Calculated properties

B2GP-PLYP-D3(BJ)//ωB97X-D3(BJ) run on gas-phase dissociative ionization e⁻ + BCl2(iPr-amd) → BCl2⁺ + iPr-amd + 2 e⁻, iPr-amd: N,N'-diisopropylacetamidinato (remark: not checked against measurements) finished: Eth (thermochemical, 0 K) = 12.78 eV
r²SCAN-D4//ωB97X-D3(BJ) run on the gas-phase dissociative electron attachment e⁻ + ScCl3(SMe2) → ScCl2(SMe2)⁻ (as loosely held pieces) + Cl (remark: not checked against measurements; another form is lower in this method) finished: Eth (thermochemical, 0 K) = 4.96 eV
CCSD(T)//ωB97X-D3(BJ) run on gas-phase dissociative electron attachment e⁻ + MoOCl(OiPr) → MoO(OiPr)⁻ + Cl (remark: not checked against measurements; some of this molecule's thresholds have a large triples correction) finished: Eth (thermochemical, 0 K) = 3.27 eV
PBE0-D3(BJ)//ωB97X-D3(BJ) run on the gas-phase dissociative ionization e⁻ + MnCp(CO)(OH2) → MnCp(CO) + H2O⁺ + 2 e⁻ (remark: not checked against measurements; a ground state's spin is unsure) finished: Eth (thermochemical, 0 K) = 12.64 eV
r²SCAN-D4//ωB97X-D3(BJ) run on the gas-phase dissociative ionization e⁻ + PdCl2(tmeda) → PdCl(tmeda) + Cl⁺ + 2 e⁻, tmeda: tetramethylethylenediamine (remark: not checked against measurements) finished: Eth (thermochemical, 0 K) = 16.58 eV
ωB97M-V//ωB97X-D3(BJ) run on gas-phase dissociative electron attachment e⁻ + ScCl2(OtBu) → ScCl(OtBu) + Cl⁻ (remark: not checked against measurements) finished: Eth (thermochemical, 0 K) = 1.66 eV
CCSD(T)//ωB97X-D3(BJ) run on the gas-phase dissociative ionization e⁻ + SiF3(SMe) → SiF3 + SMe⁺ (rearranged) + 2 e⁻ (remark: not checked against measurements) finished: Eth (thermochemical, 0 K) = 11.90 eV
B2GP-PLYP-D3(BJ)//ωB97X-D3(BJ) run on gas-phase dissociative ionization e⁻ + NbCl4(OiPr) → NbCl3(OiPr)⁺ + Cl + 2 e⁻ (remark: not checked against measurements) finished: Eth (thermochemical, 0 K) = 10.01 eV
r²SCAN-D4//ωB97X-D3(BJ) run on gas-phase dissociative ionization e⁻ + MnCp(C2H4)(CO)2 → MnCp(C2H4)(CO) + CO⁺ + 2 e⁻ (remark: not checked against measurements; the double hybrid and the other functionals disagree; a ground state's spin is unsure) finished: Eth (thermochemical, 0 K) = 15.72 eV
PBE0-D3(BJ)//ωB97X-D3(BJ) run on gas-phase dissociative electron attachment e⁻ + MnCp(C2Me2)(CO) → MnCp(CO)⁻ + MeC≡CMe, C2Me2: 2-butyne (remark: not checked against measurements; a ground state's spin is unsure) finished: Eth (thermochemical, 0 K) = 0.43 eV
r²SCAN-D4//ωB97X-D3(BJ) run on gas-phase dissociative ionization e⁻ + PMe2(NiPr2) → PMe2⁺ + NiPr2 + 2 e⁻ (remark: not checked against measurements) finished: Eth (thermochemical, 0 K) = 10.60 eV
B2GP-PLYP-D3(BJ)//ωB97X-D3(BJ) run on the gas-phase ion-pair formation e⁻ + As(NEt2)2(OH) → As(NEt2)(OH)⁻ + NEt2⁺ (rearranged) + e⁻ (remark: not checked against measurements) finished: Eth (thermochemical, 0 K) = 6.76 eV
CCSD(T)//ωB97X-D3(BJ) run on gas-phase dissociative ionization e⁻ + CuCp(C2H4) → Cu(C2H4)⁺ + Cp + 2 e⁻ (remark: not checked against measurements; a large triples correction) finished: Eth (thermochemical, 0 K) = 10.13 eV
ωB97M-V//ωB97X-D3(BJ) run on gas-phase dissociative electron attachment e⁻ + PMe2(SiMe3) → PMe2 + SiMe3⁻ (remark: not checked against measurements) finished: Eth (thermochemical, 0 K) = 2.21 eV
PBE0-D3(BJ)//ωB97X-D3(BJ) run on gas-phase dissociative electron attachment e⁻ + ScCl2(NHtBu) → ScCl2⁻ + NHtBu (remark: not checked against measurements) finished: Eth (thermochemical, 0 K) = 2.67 eV
B2GP-PLYP-D3(BJ)//ωB97X-D3(BJ) run on gas-phase dissociative ionization e⁻ + InCl2(hfac) → InCl(hfac)⁺ + Cl + 2 e⁻, hfac: hexafluoroacetylacetonato (remark: not checked against measurements) finished: Eth (thermochemical, 0 K) = 11.53 eV
CCSD(T)//ωB97X-D3(BJ) run on gas-phase ion-pair formation e⁻ + AlMe3(NMe3) → AlMe3⁻ + NMe3⁺ + e⁻ (remark: not checked against measurements) finished: Eth (thermochemical, 0 K) = 9.09 eV
r²SCAN-D4//ωB97X-D3(BJ) run on gas-phase dissociative electron attachment e⁻ + MoCl2(NCMe)2 → MoCl(NCMe)2⁻ + Cl, NCMe: acetonitrile (remark: not checked against measurements) finished: Eth (thermochemical, 0 K) = 1.42 eV
B2GP-PLYP-D3(BJ)//ωB97X-D3(BJ) run on the gas-phase dissociative electron attachment e⁻ + AsMe2(NEt2) → AsMe(NEt2)⁻ + CH3 (remark: not checked against measurements) finished: Eth (thermochemical, 0 K) = 1.85 eV
B2GP-PLYP-D3(BJ)//ωB97X-D3(BJ) run on loss of the neutral Me-amd ligand on electron-impact ionization of TaCl₄(Me-amd) vapor, giving TaCl₄⁺ and 2 e⁻, Me-amd: N,N'-dimethylacetamidinato (remark: not checked against measurements) finished: Eth (thermochemical, 0 K) = 11.46 eV
CCSD(T)//ωB97X-D3(BJ) run on gas-phase dissociative electron attachment e⁻ + InF3(NCMe) → InF2(NCMe) + F⁻, NCMe: acetonitrile (remark: not checked against measurements) finished: Eth (thermochemical, 0 K) = 1.54 eV
r²SCAN-D4//ωB97X-D3(BJ) run on gas-phase ion-pair formation e⁻ + MoCl4(NMe2) → MoCl4⁻ + NMe2⁺ (rearranged) + e⁻ (remark: not checked against measurements) finished: Eth (thermochemical, 0 K) = 5.27 eV
CCSD(T)//ωB97X-D3(BJ) run on gas-phase dissociative electron attachment e⁻ + Mg(NMe2)2 → Mg(NMe2) + NMe2⁻ (remark: not checked against measurements) finished: Eth (thermochemical, 0 K) = 2.45 eV
B2GP-PLYP-D3(BJ)//ωB97X-D3(BJ) run on gas-phase dissociative ionization e⁻ + La(NH2)(OEt)2 → La(NH2)(OEt)⁺ + OEt + 2 e⁻ (remark: not checked against measurements; a structure keeps a stray imaginary mode) finished: Eth (thermochemical, 0 K) = 9.45 eV
ωB97M-V//ωB97X-D3(BJ) run on gas-phase ion-pair formation e⁻ + RuH(iPr-amd)(CO)2 → Ru(iPr-amd)(CO)2⁺ + H⁻ + e⁻, iPr-amd: N,N'-diisopropylacetamidinato (remark: not checked against measurements; a ground state's spin is unsure) finished: Eth (thermochemical, 0 K) = 8.95 eV
ωB97M-V//ωB97X-D3(BJ) run on gas-phase dissociative electron attachment e⁻ + Zr(SiMe3)(OMe)3 → Zr(SiMe3)(OMe)2⁻ + OCH3 (remark: not checked against measurements; a ground state's spin is unsure) finished: Eth (thermochemical, 0 K) = 4.66 eV
B2GP-PLYP-D3(BJ)//ωB97X-D3(BJ) run on ionizing electron–Mn(CF₃)(CO)₅ collision producing Mn(CO)₅ + CF₃⁺ + 2e in the gas phase (remark: not checked against measurements) finished: Eth (thermochemical, 0 K) = 11.01 eV
PBE0-D3(BJ)//ωB97X-D3(BJ) run on gas-phase dissociative ionization e⁻ + BMe3(thf) → BMe3⁺ + THF + 2 e⁻, thf: tetrahydrofuran (remark: not checked against measurements) finished: Eth (thermochemical, 0 K) = 9.85 eV
ωB97M-V//ωB97X-D3(BJ) run on the gas-phase ion-pair formation e⁻ + Ti(NMe2)3(O2CH) → Ti(NMe2)2(O2CH)⁻ + NMe2⁺ (rearranged) + e⁻ (remark: not checked against measurements; a ground state's spin is unsure) finished: Eth (thermochemical, 0 K) = 8.32 eV
ωB97M-V//ωB97X-D3(BJ) run on gas-phase reaction NbF₅(py) + e⁻ → NbF₄(py)⁻ + F, py: pyridine (remark: not checked against measurements) finished: Eth (thermochemical, 0 K) = 4.14 eV
CCSD(T)//ωB97X-D3(BJ) run on gas-phase dissociative ionization e⁻ + InPhCl2 → InCl2⁺ + Ph + 2 e⁻ (remark: not checked against measurements) finished: Eth (thermochemical, 0 K) = 11.31 eV
ωB97M-V//ωB97X-D3(BJ) run on gas-phase dipolar dissociation e⁻ + WOCl₄·THF → WOCl₃·THF⁺ + Cl⁻ + e⁻, thf: tetrahydrofuran (remark: not checked against measurements) finished: Eth (thermochemical, 0 K) = 6.44 eV